{"compound": "HgZn4Te5", "space_group": "R3m", "system": "+1.5% uniaxial strain along [1-100]", "method": "MACE-MPA-0 (machine-learned potential)", "lowest optical phonon frequency at Γ (imaginary shown as negative) [cm⁻¹]": 22.78}
{"compound": "delafossite AgAlO2", "space_group": "R-3m", "method": "SOGGA11-X", "calculated minimum vertical band gap [eV]": 6.302}
{"compound": "LaAgIn5", "space_group": "P4/mmm", "method": "TM", "density of states N(E) averaged over approximately E_F ± 0.4 eV [states/eV per atom]": 0.429}
{"compound": "tetragonal MgLaAuGe2", "space_group": "No. 119", "method": "HSE06", "remark": "without LO-TO splitting", "highest-frequency Γ mode without LO–TO splitting [cm⁻¹]": 277}
{"compound": "Na6OTe2", "space_group": "P-3m1", "method": "DD-RSH-CAM", "calculated band gap [eV]": 2.95}
{"compound": "Ca4Bi6O13", "space_group": "Amm2", "method": "r2SCAN", "ε(0)": 29.3}
{"compound": "cubic HfZn3", "space_group": "No. 221", "method": "PBEsol", "average volume per atom [Å^3/atom]": 15.7}
{"compound": "tetragonal Ba2BeN2", "space_group": "No. 139", "system": "+1.5% uniaxial strain along [100], other dimensions held", "method": "PBEsol+D3(BJ)", "calculated minimum vertical band gap [eV]": 0.711}
{"compound": "indium nitride (InN)", "system": "+1.5% shear strain between [1-100] and [0001]", "method": "rev-vdW-DF2", "lowest optical phonon frequency at Γ (imaginary shown as negative) [cm⁻¹]": 79.59}
{"compound": "HfSe", "space_group": "P-6m2", "method": "r2SCAN", "remark": "without LO-TO splitting", "highest-frequency Γ mode without LO–TO splitting [cm⁻¹]": 215}
{"compound": "trigonal BaSrAl2Ga2O8", "space_group": "No. 147", "method": "WC", "average volume per atom [Å^3/atom]": 14.1}
{"compound": "rhombohedral silicon phosphide (SiP)", "space_group": "No. 166", "system": "-1% biaxial strain in the (0001) plane", "method": "r2SCAN+D3(BJ)", "out-of-plane strain normal to (0001) [%]": 0.475}